Calculated properties

Crystal; Symmetry; Case; Functional; Ru isomer shift δ (vs. Ru metal) [mm/s]; Nuclear quadrupole coupling constant of ruthenium [mm/s]; Electric field gradient Vzz at Ru [×10²¹ V/m²]; ηQ(Ru)
BaRuInP; P4/nmm; 99Ru Mössbauer spectrum; r2SCAN+rVV10; -0.39; 0.30; 3.85; 0.00